Calculated properties

crystal & symmetry & case & method & result & measured \\
\hline
monoclinic Ge6 Si1 Sn1 & Cm & (001) in-plane biaxial strain of +3%, no out-of-plane cell relaxation & LAK & DOS near EF (about ±0.2 eV) 0.009 states/eV per atom & - \\
hexagonal Cu1 Ga1 Se2 & P6_3/mmc & - & DFT (PBEsol) & DOS near EF (about ±0.2 eV) 0.054 states/eV per atom & - \\
Mo7Ag & C2/m & - & DFT (PBE) & DOS near EF (about ±0.2 eV) 0.678 states/eV per atom & - \\
orthorhombic Nb2 Ru4 Ta1 Ti1 & Amm2 & under an applied pressure of 4 GPa & DFT (PBE) & DOS near EF (about ±0.2 eV) 0.933 states/eV per atom & - \\
rhombohedral Cd2 Cl1 P1 & R-3m & - & AM05 & DOS near EF (about ±0.2 eV) 0.174 states/eV per atom; avg. Fermi velocity vF 5.379 10⁵ m/s & - \\
monoclinic Co1 Cu1 Ni1 & Cm & under uniaxial strain of -3% in the [010] direction & r2SCAN meta-GGA & DOS near EF (about ±0.2 eV) 0.861 states/eV per atom; electron spin polarization in an energy window around EF -67.00 %; largest on-site spin moment 2.023 Bohr magnetons & - \\
rock-salt TiN & Fm-3m & on the lattice of GaN & WC & DOS near EF (about ±0.2 eV) 0.418 states/eV per atom; avg. Fermi velocity vF 7.099 10⁵ m/s; isotropic shear modulus μ (Hill approximation) 186.5 GPa; VRH-averaged elastic modulus E 453.8 GPa; elastic stiffness c11 562.9 GPa; elastic stiffness c12 119.1 GPa & unstrained TiN (Fm-3m): shear modulus = 173 GPa (Brillouin scattering), Young's modulus = 440 GPa; unstrained TiN (cubic, Fm-3m): C11 = 625 GPa, C12 = 171 GPa \\
CsCl-type CaCd & - & - & DFT (PBE) & DOS near EF (about ±0.2 eV) 0.644 states/eV per atom & - \\